r2SCAN+rVV10 predicts that the HfSe2/Ga2Se3 heterobilayer with polar α-In2Se3-type Ga2Se3 (1×1 polar layer strained to the 1×1 HfSe2 lattice, with its polarization and tetrahedrally coordinated side toward the overlayer) (remark: not checked against measurements; rough, as the gap is nearly or fully closed) has an electrostatic potential step ΔV (upper minus lower vacuum) of 1.255 V.